Simulation summary

According to LAK on r2SCAN geometries, an In atom (bonded to 6 O at 2.14 to 2.27 Å) in amorphous In-Ga-O with In:Ga = 3:1 (defect-free, quenched sample 3) (remark: such values missed their lab check, which had only other elements; a learned potential made the glass) has a quadrupole coupling C_Q of ¹¹⁵In of -135 MHz.

At the RPBE//rev-vdW-DF2 level, N adatom on the Ir(111) surface with an initial F areal density of 13.6 nm⁻² (1.03 nm² cell) (remark: the same calculation in rev-vdW-DF2 missed its lab check on clean surfaces) shows a formation energy (against NH3(g) and H2(g)) of 2.21 eV and a change in adsorption energy from the clean surface (positive if weaker) of 1.30 eV.

At the DD-r2SCAN level, Br hopping between interstitial positions in zinc-blende SiGe (an ordered alloy, path: the lowest for long-range travel, charge +1) (remark: a rival form or path lies close; an unconfirmed saddle; not checked against measurements) shows a lowest principal value of the saddle's elastic dipole less the ground state's orientation average (positive if it expands the crystal) of -4.0 eV, a middle principal value of the saddle's elastic dipole less the ground state's orientation average (positive if it expands the crystal) of 1.6 eV and a highest principal value of the saddle's elastic dipole less the ground state's orientation average (positive if it expands the crystal) of 8.6 eV.

According to optB88-vdW//r2SCAN+rVV10, the reaction [Cl]* + Hf(NMe2)4 → NMe2* + [Cl]Hf(NMe2)3 (Hf(NMe2)4 = tetrakis(dimethylamido)hafnium) at a full inhibitor layer of chlorotrimethylsilane (bound by SiMe3Cl → SiC3H9* + Cl*; 2.0 per nm²) on bare W(110) surface (1.48 nm² cell) (remark: not checked against measurements) has a reaction energy (from the separated reactants to the adsorbed products) of -0.68 eV and a reaction energy (from the separated reactants to the separated products) of 0.26 eV.

According to r2SCAN meta-GGA, Ag substituting for Hf in monoclinic hafnium dioxide (net spin 1 μB at charge 0 and 0 μB at charge -1) (remark: one charge is never the lowest (negative U); the host also self-traps holes; such energies were too low in their lab check) has a vertical photoionization energy (hole release from charge 0) of 1.65 eV.

According to B2GP-PLYP-D3(BJ)//ωB97X-D3(BJ), CHFBr⁻ formation by electron attachment to gas-phase CHFBrI with loss of a neutral iodine atom (remark: not checked against measurements) has a thermochemical threshold energy at 0 K of 0.77 eV.

At the r2SCAN+rVV10 level, the band of the antisymmetric C-H stretch of CH3 bonded to N (the lower in wavenumber of 2 such; 5 modes per cell) at the reacting site after the step Si-H* + Hf(NEtMe)4 → Si-Hf(NEtMe)3* + HNEtMe on H-terminated Si(100)-(2×1) (one H per dimer atom) (1.2 nm² cell) (remark: the product may have lower forms) shows a mean length of the stretching bonds of 1.100 Å and a Cartesian force constant between the bond's two atoms (along the bond) of 27.8 eV/Å².

According to r2SCAN ΔSCF, an O atom (bonded to 3 Zr at 2.08 to 2.22 Å; 4.0 Å into the amorphous ZrO2 from the electrode's outer plane) in a stack of amorphous ZrO2 sandwiched between TiN(001) electrodes with 5.2 additional O atoms/nm² (remark: atoms' shifts narrowly missed their lab check; one small model of the interface; the oxide's binding energies are probably too high) has a core-level O 1s binding energy (from the Fermi level, calibrated to one measured line) of 529.71 eV.

At the r2SCAN meta-GGA level, a Zn atom (neighbours O at 1.92, 2.01 and 2.01 Å; H at 1.66 Å; nearest metal Zn at 2.57 Å; 1.66 Å from the defect) at interstitial H (charge -1; as H on metal; nearest metals Zn at 1.7 Å, Zn at 1.8 Å, Zn at 2.4 Å, Zn at 2.6 Å and Zn at 2.6 Å) in amorphous InGaZnO_x (In/Ga/Zn molar ratio 1/1/4) (remark: such values missed their lab check; a learned potential made the glass; usually not the lowest form at this charge) shows a quadrupole coupling C_Q of ⁶⁷Zn of -19.9 MHz and a field-gradient asymmetry η of 0.27.

According to ωB97M-V/SMD//B3LYP-D4, the reaction of Ti(OH)2F–OTi(OH)3 (model compound for TiO2) with HF and the H3O⁺ ion that cleaves the Ti–O linkage in water (3 further explicit waters, etchant at 1 mol/L, its parts already together, a path on which the metal first binds the new group) (remark: this method missed its lab check; the metal has fewer neighbors than in many solids, so may react far more easily than its film; the metal may hold too few waters; ωB97M-V's barriers on metals are below measured ones; forms with a further bridge, which can be much lower, were left out) has a gas-phase electronic part of the Gibbs energy barrier at 25 °C of 39.6 kJ/mol, a continuum solvation part of the Gibbs energy barrier at 25 °C of 26.6 kJ/mol, a zero-point part of the Gibbs energy barrier at 25 °C of -6.0 kJ/mol, a thermal enthalpy part of the Gibbs energy barrier at 25 °C of -2.5 kJ/mol and an entropic (-TΔS) part of the Gibbs energy barrier at 25 °C of 4.5 kJ/mol.

According to r2SCAN+rVV10, layered hexagonal (held flat) Al0.67Sc0.33N with Ga on 8.33% of the cation sites (clamped to the wurtzite phase's (0001) plane at -2% biaxial strain, one quasi-random Al28Sc16Ga4N48 cell) (remark: not checked against measurements) has an energy relative to the wurtzite film of 392.4 meV per formula unit.

According to optB88-vdW//rev-vdW-DF2, SiI2N(CH3)2* → N(CH3)2* + SiI2* on Si-terminated NbSi2(10-12) (remark: not checked against measurements; the surface itself rearranges) has a reaction energy (each species adsorbed separately) of -0.10 eV.

According to r2SCAN+rVV10, the reaction HfCp(NMe2)3 → Hf(C5H5)(NMe2)2* + NMe2* (HfCp(NMe2)3 = (cyclopentadienyl)tris(dimethylamido)hafnium) at a full inhibitor layer of hexanethiol (bound by HexSH → C6H13S* + ½ H2; 5.7 per nm²), less one molecule per cell, on bare Ru(0001) (1.57 nm² cell) (remark: not checked against measurements; a structure isn't fully relaxed; from a constrained structure, not a true saddle; the inhibitors move aside, over an unknown barrier) has a transition-state energy (relative to the separated reactants) of 4.61 eV, an activation barrier (from the adsorbed state) of 5.33 eV and a shift of the transition-state energy by the inhibitor (inhibited less uninhibited surface, each at its best site) of 7.10 eV.

At the r2SCAN-D4/SMD//B3LYP-D4 level, the aqueous cleavage of the Si-N bond of SiF3-NH2 (a cluster model of silicon nitride) by HF with H3O⁺ (3 further explicit waters, etchant at 1 mol/L, its parts already together, associative path) (remark: this method missed its lab check; the change with temperature is unreliable; ωB97M-V's Si-N barriers are far below those from measured etch rates) shows a log10 of the Eyring rate per bond in s⁻¹ (80 °C, 1 mol/L of preassociated etchant) of 2.3.

At the PBEsol on r2SCAN+rVV10 geometries level, a shorted capacitor of tetragonal (P4mm) BaTiO3 (001) between RuO2-ended SrRuO3(001) electrodes (17 cation planes thick, ending in BaO, cubic perovskite SrRuO3 strained to fit the film, abrupt single-domain model, with Sr in place of all the outermost cations at its top interface) (remark: not checked against measurements; sensitive to spin; a band edge may be pinned at the Fermi level) shows a difference between the polarities in the two interfaces' mean electron barrier (polarized up minus down) of -0.03 eV.

According to HSE06 hybrid DFT, N substituting for O next to N substituting for O in monoclinic gallia (charge -1, spin 1/2, on the O site with 3 Ga at a mean 1.87 Å and the O site with 3 Ga at a mean 1.87 Å, about C2h symmetry, nucleus: O with 4 Ga at 1.88 to 2.15 Å, 2.88 Å from the atom with the most spin, mean of 4 alike) (remark: this charge is never the stable one; the sign means little, as η is near 1) has a quadrupole coupling eQVzz/h of ¹⁷O of -2.13 MHz and a field-gradient asymmetry η of 0.95.